[DFT-r2SCAN] Ca4NiZn3 [Pmm2]: modulus of rigidity = 17 GPa, elastic modulus (E) = 43 GPa
[DFT-r2SCAN] BaLa2Fe2O7 [I4/mmm]: net magnetic moment μ = 0.00 μB per atom